Simulation summary

* Pb₃Sn₃Se₄Te₂ [#12]: PET-OMAD-S (machine-learned potential) mean atomic volume 29.1 Å³ per atom
* Pt2GeSi2 [P63/mmc]: LDA E_f -0.56 eV atom⁻¹
* Eu₆Ag₁₆C [#229]: PBE+U computed Eg sampled on the k-grid (possibly larger than the full-zone gap, set to 0 when less than 0.1 eV) 0.00 eV
* WRu₆ [#71]: PET-OMAD-S (machine-learned potential) (remark: without LO-TO splitting) top zone-centre optical mode 290 cm⁻¹
* Ruddlesden-Popper Sr₂FeO₄, 90° magnetic spiral: LDA magnetic moment 0.00 μB per atom
* MgIrSn2 [Cmcm]: revTPSS (remark: doubtful: it includes the strain energy of another functional's geometry) E_f -0.41 eV atom⁻¹
* TiTa₃C₄ [#12]: GGA-PBEsol computed Eg 0.00 eV
* FeRuPt₄Ni₄ [#99]: r²SCAN computed Eg 0.00 eV
* cubic double perovskite Ba₂BiTaO₆: TPSS E_f -2.58 eV atom⁻¹
* Al₅GaAs₅Se [#1]: LDA (remark: doubtful: it includes the strain energy of another functional's geometry) E_f -0.30 eV atom⁻¹
* Fr₄K₂ICl₅ [#164], under 6 GPa pressure: HSEsol computed Eg 4.11 eV
* Mn₂NiPdAl₄ [#47], (001)-plane biaxial strain: +1.5%: GGA-PBEsol N(E) within ~0.4 eV of EF 0.519 states/eV per atom, spin polarisation in the vicinity of the Fermi level -28.90 %, max. atomic spin moment ms 2.158 μB, total energy per atom referenced to zero strain 4.078 meV atom⁻¹, ⟨σ∥⟩ (tension positive) 3.427 GPa
* Cu2MoO4 [C2/c]: GGA-PBEsol computed smallest valence-to-conduction band gap at the same k-point 1.208 eV
* Sc2OsNi [P4/mmm]: HSEsol mean atomic volume 15.7 Å³ per atom
* TaRu [P4/mmm], at 4 GPa: WC computed Eg 0.00 eV
* La₃Zn₂N₃P₂ [#139]: MACE-MPA-0 (machine-learned potential) E_f -0.96 eV atom⁻¹